When Ni7Ge (Cmmm, #65) is calculated with r²SCAN, the G is 89 GPa and the Young's modulus E is 235 GPa.